Calculations on K4PCl [P-6m2] with DFT-PBEsol (remark: doubtful) yield a hole mass (harmonic mean over directions) of 1.682 m_e.

With DFT-PBE, we obtain for K4ZnAsP [R3m] (+3% uniaxial strain along [11-20], other dimensions held) (remark: doubtful) a hole mass (harmonic mean over directions) of 2.171 m_e.